Computed values

Ag$_2$F$_7$Hg$_2$Rb (space group Immm, no. 71); r2SCAN meta-GGA; formation energy from the elements -1.6 eV atom⁻¹
Sc3Zr (space group P-6m2); r2SCAN meta-GGA; formation energy from the elements 0.0 eV atom⁻¹
C$_2$H$_3$InO$_5$ (space group I$\bar{4}$2d, no. 122); r2SCAN+rVV10; formation energy from the elements -1.2 eV atom⁻¹
HfTaMnRu (space group P4mm); r2SCAN meta-GGA; formation energy from the elements -0.4 eV atom⁻¹
IrPd$_2$Pt$_9$ (space group P4/mmm, no. 123); r2SCAN meta-GGA; formation energy from the elements 0.0 eV atom⁻¹
Pt4Cu5 (space group I4/mmm); r2SCAN meta-GGA; formation energy from the elements -0.1 eV atom⁻¹
Ir$_2$NiZn (space group Cm, no. 8); r2SCAN meta-GGA; formation energy from the elements -0.1 eV atom⁻¹
La$_2$Ni$_4$Si$_3$Zn (space group P$\bar{4}$m2, no. 115); r2SCAN meta-GGA; formation energy from the elements -0.7 eV atom⁻¹
Ag$_2$CaS$_2$ (space group P$\bar{3}$m1, no. 164); r2SCAN meta-GGA; formation energy from the elements -1.0 eV atom⁻¹
Cu$_2$O$_6$RhTe (space group P$\bar{1}$, no. 2); r2SCAN+U; formation energy from the elements -0.9 eV atom⁻¹
Cs2Pu2Cl7 (space group Cmmm); r2SCAN+U; formation energy from the elements -2.4 eV atom⁻¹
Cl$_6$Li$_2$MnTl (space group P$\bar{1}$, no. 2); r2SCAN+U+rVV10; formation energy from the elements -1.5 eV atom⁻¹